DFT results

We ran HSE06 ΔSCF on r2SCAN geometries on a pair made of Be at the Al position and Y at the Al position in wurtzite AlN in P6_3mc (charge -1, atom: Y with 5 N at 2.13 to 2.75 Å, part of the defect) (remark: such values missed their lab check, which had only other elements) and found that its Y 3d core-level binding energy shift relative to substitutional Y on the Al site in charge state 0 is -0.61 eV.